{"compound": "Zr4SiGe7", "space_group": "Cm", "method": "r²SCAN", "transverse speed of sound in a polycrystal [km/s]": 3.437, "elastic Debye temperature [K]": 431.5}
{"compound": "monoclinic InGa3P3Sb", "space_group": "Pm, No. 6", "system": "Pb atom occupying an In lattice site (PbIn), 1 in 4", "method": "GGA-PBEsol", "computed gap between filled and empty levels [eV]": 0.000}
{"compound": "Fe3Co2Pt", "space_group": "P-3m1", "system": "(10-10) surface, 14.0 Å film", "method": "WC", "computed band gap [eV]": 0.00}
{"compound": "Si2Se", "system": "neutral Si-site vacancy (VSi) (next to 4 Si) in a sheet, 24-atom cell", "method": "HSE12s", "remark": "doubtful", "electron affinity [eV]": 4.75}
{"compound": "alpha-Ga4GeO8", "space_group": "C2/m, No. 12", "system": "S atom occupying an O lattice site (SO) (next to 1 Ga and 2 Ge), 1 in 24", "method": "HSE", "lattice constant a [Å]": 12.17, "lattice constant b [Å]": 3.024, "lattice constant c [Å]": 9.538, "mean distance from the doped site to its 3 nearest neighbours [Å]": 2.282, "change in volume per atom [%]": 1.530}
{"compound": "tetragonal MgBi2O6", "space_group": "P42/mnm, No. 136", "system": "Co atom occupying a Bi lattice site (CoBi), 1 in 8", "method": "vdW-DF", "remark": "doubtful: it includes the strain energy of another functional's geometry", "substitution energy [eV]": 0.70}
{"compound": "rhombohedral CaBi2SnO6", "space_group": "R3, No. 146", "system": "neutral interstitial He (He_i), 40-atom cell", "method": "HSE", "largest shift of a host atom [Å]": 0.166}
{"compound": "(11-20)-oriented rhombohedral KBiTe2 surface", "space_group": "R-3m, No. 166", "system": "6.8 Å film", "method": "r²SCAN", "ionization potential [eV]": 4.40}
{"compound": "Bi4Sb2Se4Te5", "space_group": "Cm", "system": "sheet, 2 layers", "method": "SevenNet-0+D3(BJ) (machine-learned potential)", "cleavage energy [J/m²]": 0.41}
{"compound": "(10-11)-oriented rhombohedral Ni2CuAl4 surface", "space_group": "R-3m, No. 166", "system": "10.4 Å film", "method": "HSE", "work function [eV]": 4.30}
{"compound": "tetragonal Co2ZrSi2", "space_group": "I4/mmm, No. 139", "system": "Na atom occupying a Zr lattice site (NaZr), 1 in 5", "method": "HSE", "density of states within about 0.4 eV of the Fermi level [states/eV per atom]": 0.276}
{"compound": "(010)-oriented orthorhombic SrY2Te4 surface", "space_group": "Cmcm, No. 63", "system": "14.2 Å film", "method": "HSE", "ionization potential [eV]": 5.55}
{"compound": "beta-InSe", "system": "Co atom occupying a Se lattice site (CoSe), 25% Co", "method": "r2SCAN+rVV10", "mean distance from the doped site to its 3 nearest neighbours [Å]": 2.307, "change in volume per atom [%]": -15.50}
{"compound": "Ca2MoO5", "space_group": "C2", "system": "Cd substituting for Ca, 1 in 8", "method": "HISS", "computed widest gap near the Fermi level [eV]": 5.104, "computed gap between filled and empty levels [eV]": 5.104}
{"compound": "AgNiO2", "system": "(100) slab, about 10 Å thick (on the ordered crystal's own axes)", "method": "GGA-PBEsol", "lattice constant a [Å]": 2.781, "lattice constant b [Å]": 6.214, "mean distance to the nearest neighbour [Å]": 1.898, "height between the outermost atoms [Å]": 8.869}
{"compound": "tetragonal Mg3Ge2", "space_group": "P43212, No. 96", "method": "TM", "remark": "doubtful: it includes the strain energy of another functional's geometry", "energy of formation [eV per atom]": -0.16}
{"compound": "monoclinic ordered Hf0.6Zr0.4N", "space_group": "Cm, No. 8", "system": "neutral Zr-site vacancy (VZr) (site 2 of 2), 30-atom cell", "method": "HSE", "density of states within about 0.4 eV of the Fermi level [states/eV per atom]": 0.237}
{"compound": "In4BiTe2", "space_group": "I41/amd", "system": "P substituting for Te, 1 in 8", "method": "GGA-PBEsol", "substitution energy [eV]": 0.63}
{"compound": "V3Ru", "space_group": "Cmcm", "system": "(001) surface, 4.2 Å film", "method": "r²SCAN", "density of states within about 0.2 eV of the Fermi level [states/eV per atom]": 1.391}
{"compound": "Zr3IrRh2Zn3", "space_group": "P31m", "system": "neutral Rh vacancy, 27-atom cell, from the pure elements", "method": "PET-MAD-S 1.6 (machine-learned potential)", "defect formation energy [eV]": 2.70}
{"compound": "Ba2Pt5Au5", "space_group": "Pmmm", "system": "Sr substituting for Ba (next to 6 Au and 12 Pt), 1 in 4", "method": "AM05", "remark": "doubtful: it includes the strain energy of another functional's geometry", "substitution energy [eV]": -0.08}
{"compound": "(110)-oriented tetragonal TiV2 surface", "space_group": "I4/mmm, No. 139", "system": "8.6 Å film", "method": "r²SCAN", "mean distance to the nearest neighbour [Å]": 2.446, "distance between the film's outermost nuclei [Å]": 6.379, "shortest distance between two atoms [Å]": 2.347}
{"compound": "Cu2CdSiSe2Te2", "space_group": "C2", "system": "Sb substituting for Si, 1 in 5", "method": "HSE", "largest spin moment on one atom [μB]": 0.129}
{"compound": "orthorhombic La2Pd4Sn3Ge", "space_group": "C222, No. 21", "system": "Zn atom occupying a Sn lattice site (ZnSn) (4-fold site), 1 in 9", "method": "optB88-vdW", "density of states within about 0.4 eV of the Fermi level [states/eV per atom]": 0.573}
{"compound": "HfSeH2", "space_group": "R-3m", "method": "rev-vdW-DF2", "remark": "doubtful: it includes the strain energy of another functional's geometry", "energy of formation [eV per atom]": -0.79}
{"compound": "(10-10)-oriented hexagonal Hf6PtTe2 surface", "space_group": "P-62m, No. 189", "system": "13.2 Å film", "method": "r²SCAN", "surface energy [J/m²]": 1.31}
{"compound": "TlIn4I5", "space_group": "Immm", "system": "neutral In vacancy (site 1 of 2), 30-atom cell, from the pure elements", "method": "SOGGA", "remark": "doubtful: it includes the strain energy of another functional's geometry", "defect formation energy [eV]": 0.55}
{"compound": "Ir6Al2B", "system": "(111) slab, about 9 Å thick (on the ordered crystal's own axes), with In for the outermost Al", "method": "GGA-PBEsol", "work function [eV]": 5.15}
{"compound": "rhombohedral MgAg3In3", "space_group": "R-3, No. 148", "method": "GGA-PBEsol", "density of states within about 0.4 eV of the Fermi level [states/eV per atom]": 0.262, "shear modulus (Hill average) [GPa]": 30.29, "Young's modulus (Hill average) [GPa]": 78.71, "elastic constant C11 [GPa]": 87.35, "elastic constant C12 [GPa]": 46.05, "elastic constant C13 [GPa]": 40.77}
{"compound": "rhombohedral Cd5Zn3Se6Te2", "space_group": "R3m, No. 160", "system": "Mg atom occupying a Zn lattice site (MgZn) (site 1 of 3), 1 in 9", "method": "HISS", "computed widest gap near the Fermi level [eV]": 0.940, "computed gap between filled and empty levels [eV]": 0.940}
{"compound": "monoclinic Hf7NbRh2Zn2", "space_group": "Cm, No. 8", "system": "close pair", "method": "r²SCAN", "density of states within about 0.4 eV of the Fermi level [states/eV per atom]": 0.605}
{"compound": "wolframite-type ScTaO4", "space_group": "P2/c", "system": "Mn substituting for Ta, 1 in 8", "method": "r2SCAN+rVV10", "substitution energy [eV]": 6.45}